Relaxed structures from a DFT study of CH3CH2O adsorbed on Pt(111)

They can include metastable forms and reference structures, such as a clean host or a free molecule. Learned potentials proposed many of the starting structures, and made any amorphous part.

A slab (C2H5OPt76), relaxed in rev-vdW-DF2 with the first 38 atoms held:
84
Lattice="12.1874 0 0 -6.0937 10.5546 0 0 0 25" pbc="T T F"
Pt 0 0 6
Pt 4.811 0.555 6
Pt 9.622 1.111 6
Pt 2.245 1.667 6
Pt 7.056 2.222 6
Pt -0.321 2.777 6
Pt 4.49 3.333 6
Pt 9.301 3.889 6
Pt 1.924 4.444 6
Pt 6.735 5 6
Pt -0.641 5.555 6
Pt 4.169 6.111 6
Pt -3.207 6.666 6
Pt 1.604 7.222 6
Pt 6.414 7.777 6
Pt -0.962 8.333 6
Pt 3.849 8.888 6
Pt -3.528 9.444 6
Pt 1.283 9.999 6
Pt 3.207 0.37 8.283
Pt 8.018 0.926 8.283
Pt 0.641 1.481 8.283
Pt 5.452 2.037 8.283
Pt 10.263 2.592 8.283
Pt 2.886 3.148 8.283
Pt 7.697 3.703 8.283
Pt 0.321 4.259 8.283
Pt 5.132 4.814 8.283
Pt -2.245 5.37 8.283
Pt 2.566 5.925 8.283
Pt 7.377 6.481 8.283
Pt 0 7.036 8.283
Pt 4.811 7.592 8.283
Pt -2.566 8.147 8.283
Pt 2.245 8.703 8.283
Pt -5.132 9.258 8.283
Pt -0.321 9.814 8.283
Pt 4.49 10.369 8.283
Pt 6.421 0.747 10.537
Pt 11.232 1.288 10.537
Pt 3.848 1.856 10.549
Pt 8.673 2.409 10.536
Pt 1.294 2.961 10.548
Pt -1.272 4.078 10.538
Pt 3.528 4.62 10.547
Pt 8.349 5.179 10.534
Pt 5.779 6.285 10.537
Pt -1.598 6.856 10.537
Pt 3.201 7.404 10.535
Pt -4.171 7.957 10.535
Pt 0.637 8.523 10.537
Pt 5.452 9.063 10.537
Pt -1.928 9.628 10.537
Pt 2.886 10.184 10.539
Pt 1.609 0.19 10.58
Pt 6.094 3.515 10.577
Pt 0.969 5.734 10.579
Pt 4.835 0.541 12.808
Pt 9.628 1.112 12.839
Pt 2.193 1.528 12.829
Pt 7.131 2.21 12.849
Pt -0.337 2.777 12.807
Pt 4.653 3.355 12.823
Pt 9.32 3.899 12.845
Pt 1.839 4.575 12.828
Pt 6.798 5.032 12.849
Pt 4.184 6.144 12.8
Pt -3.197 6.669 12.84
Pt 1.594 7.293 12.85
Pt 6.42 7.774 12.84
Pt -0.956 8.346 12.849
Pt 3.847 8.899 12.838
Pt -3.518 9.384 12.845
Pt 1.292 10.012 12.844
Pt 6.053 10.519 12.845
Pt -0.686 5.593 12.851
O 2.889 3.138 14.111
C 2.888 3.114 15.567
H 4.52 4.515 15.779
H 2.894 5.265 15.789
H 3.471 2.227 15.86
H 1.838 2.976 15.872
C 3.479 4.391 16.115
H 3.47 4.357 17.215

A slab (C2H5OPt76), relaxed in rev-vdW-DF2 with the first 38 atoms held:
84
Lattice="12.1874 0 0 -6.0937 10.5546 0 0 0 25" pbc="T T F"
Pt 0 0 6
Pt 4.811 0.555 6
Pt 9.622 1.111 6
Pt 2.245 1.667 6
Pt 7.056 2.222 6
Pt -0.321 2.777 6
Pt 4.49 3.333 6
Pt 9.301 3.889 6
Pt 1.924 4.444 6
Pt 6.735 5 6
Pt -0.641 5.555 6
Pt 4.169 6.111 6
Pt -3.207 6.666 6
Pt 1.604 7.222 6
Pt 6.414 7.777 6
Pt -0.962 8.333 6
Pt 3.849 8.888 6
Pt -3.528 9.444 6
Pt 1.283 9.999 6
Pt 3.207 0.37 8.283
Pt 8.018 0.926 8.283
Pt 0.641 1.481 8.283
Pt 5.452 2.037 8.283
Pt 10.263 2.592 8.283
Pt 2.886 3.148 8.283
Pt 7.697 3.703 8.283
Pt 0.321 4.259 8.283
Pt 5.132 4.814 8.283
Pt -2.245 5.37 8.283
Pt 2.566 5.925 8.283
Pt 7.377 6.481 8.283
Pt 0 7.036 8.283
Pt 4.811 7.592 8.283
Pt -2.566 8.147 8.283
Pt 2.245 8.703 8.283
Pt -5.132 9.258 8.283
Pt -0.321 9.814 8.283
Pt 4.49 10.369 8.283
Pt 1.622 0.193 10.531
Pt 6.442 0.741 10.54
Pt 11.222 1.316 10.531
Pt 3.863 1.848 10.538
Pt 8.663 2.413 10.537
Pt 1.282 2.967 10.541
Pt 6.101 3.519 10.54
Pt -1.286 4.091 10.54
Pt 3.526 4.614 10.52
Pt 8.341 5.199 10.541
Pt 0.964 5.747 10.54
Pt 5.776 6.303 10.543
Pt -1.608 6.869 10.539
Pt 3.216 7.41 10.544
Pt 0.651 8.526 10.543
Pt 5.459 9.084 10.537
Pt -1.913 9.631 10.535
Pt -4.201 7.969 10.61
Pt 2.921 10.158 10.616
Pt 0.048 0.11 12.784
Pt 4.847 0.586 12.838
Pt 2.279 1.709 12.836
Pt 7.077 2.255 12.846
Pt -0.308 2.839 12.84
Pt 4.515 3.333 12.839
Pt 9.31 3.934 12.842
Pt 1.917 4.466 12.838
Pt 6.75 5.024 12.823
Pt -0.635 5.596 12.837
Pt 4.144 6.037 12.766
Pt 1.616 7.247 12.824
Pt -0.933 8.366 12.844
Pt -3.462 9.507 12.847
Pt 9.633 1.202 12.852
Pt -3.166 6.693 12.852
Pt 6.497 7.852 12.874
Pt 3.853 8.999 12.884
Pt 1.285 10.041 12.859
O 5.041 8.124 14.426
H 5.745 9.919 15.246
C 5.402 8.917 15.578
H 7.395 8.107 15.774
H 4.473 9.045 16.159
C 6.473 8.2 16.37
H 6.138 7.195 16.661
H 6.705 8.773 17.28

A slab (C2H5OPt76), relaxed in rev-vdW-DF2 with the first 38 atoms held:
84
Lattice="12.1874 0 0 -6.0937 10.5546 0 0 0 25" pbc="T T F"
Pt 0 0 6
Pt 4.811 0.555 6
Pt 9.622 1.111 6
Pt 2.245 1.667 6
Pt 7.056 2.222 6
Pt -0.321 2.777 6
Pt 4.49 3.333 6
Pt 9.301 3.889 6
Pt 1.924 4.444 6
Pt 6.735 5 6
Pt -0.641 5.555 6
Pt 4.169 6.111 6
Pt -3.207 6.666 6
Pt 1.604 7.222 6
Pt 6.414 7.777 6
Pt -0.962 8.333 6
Pt 3.849 8.888 6
Pt -3.528 9.444 6
Pt 1.283 9.999 6
Pt 3.207 0.37 8.283
Pt 8.018 0.926 8.283
Pt 0.641 1.481 8.283
Pt 5.452 2.037 8.283
Pt 10.263 2.592 8.283
Pt 2.886 3.148 8.283
Pt 7.697 3.703 8.283
Pt 0.321 4.259 8.283
Pt 5.132 4.814 8.283
Pt -2.245 5.37 8.283
Pt 2.566 5.925 8.283
Pt 7.377 6.481 8.283
Pt 0 7.036 8.283
Pt 4.811 7.592 8.283
Pt -2.566 8.147 8.283
Pt 2.245 8.703 8.283
Pt -5.132 9.258 8.283
Pt -0.321 9.814 8.283
Pt 4.49 10.369 8.283
Pt 6.419 0.746 10.537
Pt 11.23 1.286 10.536
Pt 3.847 1.855 10.549
Pt 8.672 2.408 10.536
Pt 1.294 2.96 10.546
Pt -1.274 4.077 10.537
Pt 3.527 4.62 10.548
Pt 8.347 5.179 10.534
Pt 5.777 6.285 10.538
Pt -1.599 6.856 10.536
Pt 3.2 7.402 10.536
Pt -4.173 7.956 10.535
Pt 0.636 8.522 10.537
Pt 5.45 9.062 10.538
Pt -1.93 9.628 10.538
Pt 2.885 10.182 10.539
Pt 1.608 0.189 10.579
Pt 6.092 3.514 10.578
Pt 0.968 5.733 10.579
Pt 4.832 0.539 12.808
Pt 9.624 1.11 12.839
Pt 2.189 1.526 12.831
Pt 7.128 2.208 12.849
Pt -0.341 2.774 12.802
Pt 4.65 3.353 12.823
Pt 9.316 3.897 12.845
Pt 1.836 4.572 12.826
Pt 6.796 5.031 12.848
Pt 4.181 6.141 12.805
Pt -3.199 6.668 12.839
Pt 1.592 7.291 12.85
Pt 6.417 7.772 12.841
Pt -0.959 8.345 12.849
Pt 3.845 8.896 12.838
Pt -3.521 9.383 12.846
Pt 1.29 10.01 12.844
Pt 6.05 10.517 12.846
Pt -0.688 5.591 12.851
O 2.899 3.149 14.112
C 2.91 3.146 15.568
H 1.056 2.053 15.774
H 0.872 3.834 15.777
H 3.562 2.31 15.868
H 3.375 4.097 15.872
C 1.508 2.999 16.109
H 1.538 3.001 17.209

A slab (C2H5OPt76), relaxed in rev-vdW-DF2 with the first 38 atoms held:
84
Lattice="12.1874 0 0 -6.0937 10.5546 0 0 0 25" pbc="T T F"
Pt 0 0 6
Pt 4.811 0.555 6
Pt 9.622 1.111 6
Pt 2.245 1.667 6
Pt 7.056 2.222 6
Pt -0.321 2.777 6
Pt 4.49 3.333 6
Pt 9.301 3.889 6
Pt 1.924 4.444 6
Pt 6.735 5 6
Pt -0.641 5.555 6
Pt 4.169 6.111 6
Pt -3.207 6.666 6
Pt 1.604 7.222 6
Pt 6.414 7.777 6
Pt -0.962 8.333 6
Pt 3.849 8.888 6
Pt -3.528 9.444 6
Pt 1.283 9.999 6
Pt 3.207 0.37 8.283
Pt 8.018 0.926 8.283
Pt 0.641 1.481 8.283
Pt 5.452 2.037 8.283
Pt 10.263 2.592 8.283
Pt 2.886 3.148 8.283
Pt 7.697 3.703 8.283
Pt 0.321 4.259 8.283
Pt 5.132 4.814 8.283
Pt -2.245 5.37 8.283
Pt 2.566 5.925 8.283
Pt 7.377 6.481 8.283
Pt 0 7.036 8.283
Pt 4.811 7.592 8.283
Pt -2.566 8.147 8.283
Pt 2.245 8.703 8.283
Pt -5.132 9.258 8.283
Pt -0.321 9.814 8.283
Pt 4.49 10.369 8.283
Pt 1.602 0.179 10.535
Pt 6.415 0.742 10.529
Pt 11.225 1.295 10.542
Pt 3.849 1.848 10.539
Pt 8.657 2.409 10.534
Pt 1.282 2.957 10.539
Pt 6.092 3.518 10.542
Pt -1.281 4.073 10.541
Pt 3.525 4.622 10.534
Pt 8.34 5.186 10.541
Pt 0.966 5.741 10.548
Pt 5.777 6.295 10.536
Pt -1.603 6.849 10.544
Pt -4.17 7.965 10.535
Pt 0.645 8.511 10.548
Pt -1.921 9.627 10.54
Pt 3.209 7.409 10.559
Pt 5.43 9.068 10.59
Pt 2.895 10.175 10.572
Pt 0.025 0.026 12.831
Pt 4.808 0.567 12.837
Pt 9.624 1.154 12.822
Pt 2.254 1.672 12.835
Pt 7.06 2.233 12.835
Pt -0.312 2.79 12.839
Pt 4.496 3.328 12.838
Pt 9.305 3.905 12.835
Pt 1.929 4.438 12.835
Pt 6.747 5 12.839
Pt -0.649 5.559 12.84
Pt 4.194 6.074 12.807
Pt -3.202 6.674 12.838
Pt 1.584 7.211 12.849
Pt 6.444 7.771 12.831
Pt -0.972 8.344 12.84
Pt -3.523 9.452 12.835
Pt 1.254 10.033 12.813
Pt 3.865 8.903 12.919
H 2.019 7.51 14.792
O 3.571 8.913 14.896
H 3.595 6.9 15.401
C 2.955 7.809 15.444
C 2.454 8.116 16.844
H 1.76 8.968 16.825
H 1.937 7.238 17.255
H 3.303 8.366 17.497

A slab (C2H5OPt76), relaxed in rev-vdW-DF2 with the first 38 atoms held:
84
Lattice="12.1874 0 0 -6.0937 10.5546 0 0 0 25" pbc="T T F"
Pt 0 0 6
Pt 4.811 0.555 6
Pt 9.622 1.111 6
Pt 2.245 1.667 6
Pt 7.056 2.222 6
Pt -0.321 2.777 6
Pt 4.49 3.333 6
Pt 9.301 3.889 6
Pt 1.924 4.444 6
Pt 6.735 5 6
Pt -0.641 5.555 6
Pt 4.169 6.111 6
Pt -3.207 6.666 6
Pt 1.604 7.222 6
Pt 6.414 7.777 6
Pt -0.962 8.333 6
Pt 3.849 8.888 6
Pt -3.528 9.444 6
Pt 1.283 9.999 6
Pt 3.207 0.37 8.283
Pt 8.018 0.926 8.283
Pt 0.641 1.481 8.283
Pt 5.452 2.037 8.283
Pt 10.263 2.592 8.283
Pt 2.886 3.148 8.283
Pt 7.697 3.703 8.283
Pt 0.321 4.259 8.283
Pt 5.132 4.814 8.283
Pt -2.245 5.37 8.283
Pt 2.566 5.925 8.283
Pt 7.377 6.481 8.283
Pt 0 7.036 8.283
Pt 4.811 7.592 8.283
Pt -2.566 8.147 8.283
Pt 2.245 8.703 8.283
Pt -5.132 9.258 8.283
Pt -0.321 9.814 8.283
Pt 4.49 10.369 8.283
Pt 1.602 0.174 10.538
Pt 6.409 0.739 10.538
Pt 11.224 1.294 10.539
Pt 8.664 2.413 10.537
Pt 1.288 2.953 10.536
Pt 6.092 3.522 10.549
Pt -1.27 4.075 10.536
Pt 3.539 4.627 10.547
Pt 0.971 5.744 10.537
Pt 5.772 6.286 10.548
Pt -1.595 6.846 10.534
Pt -4.165 7.951 10.538
Pt 0.646 8.522 10.536
Pt 5.445 9.069 10.536
Pt -1.927 9.623 10.535
Pt 2.881 10.188 10.537
Pt 3.853 1.855 10.579
Pt 8.338 5.18 10.578
Pt 3.213 7.399 10.579
Pt -0.004 0.008 12.838
Pt 4.819 0.495 12.846
Pt 9.629 1.122 12.844
Pt 2.202 1.629 12.846
Pt 7.078 2.205 12.808
Pt -0.318 2.776 12.839
Pt 4.435 3.192 12.83
Pt 9.373 3.874 12.849
Pt 1.904 4.441 12.802
Pt 6.895 5.02 12.823
Pt -0.626 5.564 12.845
Pt 4.081 6.239 12.827
Pt -3.147 6.698 12.848
Pt 6.426 7.808 12.805
Pt -0.954 8.334 12.839
Pt 3.837 8.957 12.85
Pt -3.526 9.439 12.841
Pt 1.286 10.011 12.849
Pt 1.557 7.258 12.851
O 5.145 4.814 14.112
C 5.157 4.808 15.568
H 3.318 3.692 15.773
H 3.111 5.47 15.781
H 5.82 3.98 15.866
H 5.612 5.765 15.874
C 3.758 4.643 16.11
H 3.789 4.641 17.21
